DFT results

With LAK on r2SCAN geometries, we obtain for an O atom (bonded to 2 In and 1 Ga; 3.35 Å from the defect) at an O vacancy (charge 0; the missing O was bonded to 3 In and 1 Ga; nearest metals In at 1.9 Å, In at 2.0 Å, In at 2.5 Å, Ga at 2.5 Å and Ga at 2.9 Å) in amorphous InGaZnO4 (remark: such values missed their lab check; a learned potential made the glass) a ¹⁷O NMR quadrupolar coupling parameter C_Q of 4.23 MHz.